Calculated properties

## manganese(II) oxide, (001) film, slab thickness of about 11 Å
PBE results
remark: not the ground state
WF: 3.12 eV